Computed values

NaRa (space group Pm-3m)
functional: anisotropic Eliashberg theory in PBEsol
T_c obtained by solving the anisotropic Eliashberg equations: 0.0 K